{"formula": "rearranged m-ZrO2(001) slab with HF adsorbed on the bare surface at an areal density of 8.4 nm⁻²", "case": "1.07 nm² cell", "xc": "r2SCAN+rVV10", "remark": "a rebuilt layer, which a real surface needn't reach", "⟨q_Bader⟩, added H, CN_O = 1 [e]": 0.63, "average H-O distance for added H with 1 bonded O neighbors [Å]": 0.969}
{"formula": "initially bare Ir(100), after adsorbing 0.9 F per nm²", "case": "1.18 nm² cell", "xc": "r2SCAN+rVV10", "⟨q_Bader⟩, added F, CN_Ir = 2 [e]": -0.61, "average F-Ir distance for added F with 2 bonded Ir neighbors [Å]": 2.104}
{"formula": "rearranged bare C54-TiSi2(001) carrying 3.8 adsorbed N per nm²", "case": "1.57 nm² cell", "xc": "r2SCAN+rVV10", "remark": "a rebuilt layer, which a real surface needn't reach", "mean atomic charge (Bader) of added N coordinated by 2 Si and 2 Ti atoms [e]": -2.19, "⟨d_N–Si⟩ for added N with 2 Si and 2 Ti neighbors [Å]": 1.758, "mean length of the N–Ti bonds of added N bonded to 2 Si and 2 Ti [Å]": 2.161}
{"formula": "(010) face of orthorhombic NiSi (Pnma, b shortest), initially bare, with oxygen adsorbed at an areal density of 21.3 atoms nm⁻²", "case": "1.13 nm² cell", "xc": "r2SCAN+rVV10", "remark": "a rebuilt layer, which a real surface needn't reach; the starting surface has a lower form", "avg. Bader charge of added O (bonded to 2 Si, ≥1 of them > 0.6 Å above it) [e]": -1.69, "mean bonded O–Si interatomic distance for introduced oxygen (coordinated by 2 Si, at least one exceeding its height by more than 0.6 Å) [Å]": 1.631}
{"formula": "originally bare rutile-type GeO2(110) slab with 1.9 O nm⁻² removed and 2 Cl added in place of each", "case": "1.07 nm² cell", "xc": "r2SCAN+rVV10", "remark": "sensitive to the slab's thickness", "⟨q_Bader⟩, added Cl, CN_Ge = 2 [e]": -0.51, "average Cl-Ge distance for added Cl with 2 bonded Ge neighbors [Å]": 2.334}
{"formula": "Ge(111) terminated with 1 ML H (one per top Ge atom) and loaded with 4.8 HCl/nm²", "case": "1.25 nm² cell", "xc": "r2SCAN+rVV10", "remark": "a rebuilt layer, which a real surface needn't reach", "⟨q_Bader⟩, added Cl, CN_Ge = 1 [e]": -0.56, "average Cl-Ge distance for added Cl with 1 bonded Ge neighbors [Å]": 2.190}